Calculated properties

the aqueous cleavage of the Si-H bond of SiH-H on an edge of a ten-atom cage cut from silicon and capped with H, as on a (100) face (a cluster model of silicon) by OH⁻, 3 further explicit waters, etchant at 1 mol/L, associative path
functional: ωB97M-V/SMD//B3LYP-D4
remark: this method missed its lab check
G_rel of the reactant complex (RC) at 25 °C, with the infinitely separated reactants set to zero: 28.6 kJ/mol
ΔG of TS1 for Si-O bond formation at 25 °C with respect to the separate reactants: 51.4 kJ/mol
Gibbs free energy of the first intermediate (adduct) relative to the separated reactants at 25 °C: 19.4 kJ/mol
free energy of the second transition state (Si–H bond breaking) relative to the isolated reactants at 25 °C: 64.7 kJ/mol
Gibbs free energy of the second intermediate (bond cleaved, new group on the central atom) relative to the separated reactants at 25 °C: 49.3 kJ/mol
ΔG(separated reactants → product complex) at 25 °C: -62.5 kJ/mol

CH3OH on CO/Rh(111) at a precoverage of 9.9 CO/nm², 1.01 nm² cell
functional: rev-vdW-DF2
remark: this method missed its lab check on clean surfaces
adsorption energy E_ads (negative = bound): -0.73 eV
adsorption energy penalty vs. the clean surface (positive = weaker binding): -0.07 eV

zinc oxide, N-for-O substitution, charge -1, no free-carrier scattering, 1e20 defects/cm³
functional: PBEsol (partly with r²SCAN force constants) + T-matrix and Boltzmann transport
remark: the same calculation in r2SCAN missed its lab check on dopants that give free carriers; the longest shear waves are probably too slow
average defect scattering rate of 0.5 THz phonons from mass contrast alone: 1.1e-05 ns⁻¹
average defect scattering rate of 1 THz phonons from mass contrast alone: 0.00016 ns⁻¹

ruthenium [P63/mmc, #194], B diffusing interstitially, in the fastest direction, along [001], under 1 bar each of B2H6 and H2, as if the solution stayed dilute and no compound formed
functional: r²SCAN+rVV10 + harmonic transition-state theory on rescaled r²SCAN geometries and vibrations
remark: the same calculation in r2SCAN missed its lab check on diffusivities; beyond the dilute limit, so only a formal value
log10 P (permeability in atoms/m/s, T = 400 °C): 8.0
log10 P (permeability in atoms/m/s, T = 800 °C): 15.4

magnesium oxide, Ga-for-Mg substitution, charge +1, no free-carrier scattering, 1e20 defects/cm³
functional: HSE06 (partly with r²SCAN force constants) + T-matrix and Boltzmann transport
remark: the same calculation in r2SCAN missed its lab check on dopants that give free carriers; the defect's scattering is probably a little low
mode-averaged phonon-defect scattering rate at 2 THz with only the interatomic force constants (IFCs) perturbed: 0.029 ns⁻¹
mode-averaged phonon-defect scattering rate at 3 THz with only the interatomic force constants (IFCs) perturbed: 0.14 ns⁻¹
mode-averaged phonon-defect scattering rate at 4 THz with only the interatomic force constants (IFCs) perturbed: 0.37 ns⁻¹
mode-averaged phonon-defect scattering rate at 6 THz with only the interatomic force constants (IFCs) perturbed: 3.6 ns⁻¹
mode-averaged phonon-defect scattering rate at 8 THz with only the interatomic force constants (IFCs) perturbed: 33 ns⁻¹
mode-averaged phonon-defect scattering rate at 12 THz with only the interatomic force constants (IFCs) perturbed: 72 ns⁻¹

reaction Ti(N(CH3)2)* → Ti* + N(CH3)2* on Si-terminated TiSi(210) (axes b < c < a)
functional: harmonic transition-state theory on rev-vdW-DF2
remark: this method missed its lab check on barriers
log10(k_f/s⁻¹) at 200 °C: 1.0
log10(k_f/s⁻¹) at 300 °C: 3.2
log10(k_f/s⁻¹) at 400 °C: 4.7
log10(k_rev/s⁻¹) at 300 °C, per site at unit coverages: 11.4

single Zn atom on S-deficient freestanding monolayer GaS, one S atom removed from the top surface
functional: RPBE on r²SCAN+rVV10 geometries
remark: the same calculation in r2SCAN+rVV10 missed its lab check; may not be converged; a lower state that displaces an atom of the sheet isn't counted
E_ads at the most favorable site, referenced to the isolated atom, positive for binding: -0.60 eV
lowest-energy-site energy with respect to an adatom on the pristine monolayer: 0.51 eV

amorphous In-Ga-Zn oxide (In:Ga:Zn = 1:2:1), Ga atom (bonded to 4 O; 3.58 Å from the defect) at an O vacancy holding two H (charge 0; as two H on metals; the missing O was bonded to 1 Ga and 3 Zn; nearest metals Zn at 1.7 Å, Zn at 1.9 Å, Zn at 1.9 Å, Ga at 2.4 Å and In at 3.5 Å)
functional: HSE06 on r²SCAN geometries
remark: such values missed their lab check; a learned potential made the glass; includes a lasting rearrangement of the glass
⁷¹Ga quadrupole coupling C_Q (eQV_zz/h): 16.0 MHz